Computed values

Formula  Symmetry  System  Functional  Remark  Result
YbTlSSe  R3m, #160  S$_\text{Se}^{×}$, supercell size: 28 atoms, reference: pure elements  DFT (r2SCAN)  doubtful: it includes the strain energy of another functional's geometry  defect formation enthalpy ΔH$_f$ -0.3 eV
TaNbN2  Imm2  (100) surface, 7.4 Å film  DFT (PBE)  -  DOS near E$_F$ (about ±0.2 eV) 0.530 states/eV per atom
normal spinel magnesium orthostannate  Fd$\bar{3}$m, #227  -  DFT (PBE)  -  ΔH$_f$ -2.2 eV atom⁻¹
TiV$_3$Mn$_4$B$_4$  Amm2, #38  -  SevenNet-l3i5 (machine-learned potential)  doubtful: the cell and its end members may not have kept one structure  alloy formation enthalpy from the Fmmm parent compounds VMnB and TiMnB -39.80 meV/atom
Li$_2$TaNbO$_6$  R3, #146  H$_\text{i}^{×}$, 40-atom simulation cell  DFT (r2SCAN)  -  calculated widest band gap in the vicinity of the Fermi level 3.560 eV; calculated HOMO-LUMO gap 0.780 eV
NbVO5  Cm  (010) surface, 7.4 Å film  hybrid DFT (HSE06)  -  calculated direct band gap 3.534 eV
ScInN2  Pmmn  -  DFT (PBEsol)  -  CBM effective mass 0.81 mₑ
TaNb3CN3  P4mm  Ti substituting for Ta, 1 in 4  DFT (PBE)  -  DOS near E$_F$ (about ±0.4 eV) 0.403 states/eV per atom
ε-indium(II) selenide  -  nanosheet, 3 ML  PBE+D3(BJ)  -  IP 5.5 eV
GeSi$_3$  Cmcm, #63  B$_\text{Si}$ (next to 1 Ge and 3 Si), site fraction 1/24  DFT (PBEsol)  -  lattice parameter a 7.702 angstrom; lattice parameter b 10.87 angstrom; c-axis lattice parameter 3.832 angstrom; average distance from the dopant site to its 4 nearest neighbors 2.083 angstrom; ΔV$_{atom}$/V$_{atom}$ -2.836 %
CuAl7  Cmmm  (010) surface, 11.5 Å film  DFT (PBE)  doubtful: the k-mesh, or the interpolation on it, may be too coarse  DOS near E$_F$ (about ±0.2 eV) 0.415 states/eV per atom
TeSe$_2$  P1, #1  -  DFT (PBE)  doubtful: the cell and its end members may not have kept one structure  mixing enthalpy (reference states: Te and Se, both in space group P3121) -9.669 meV/atom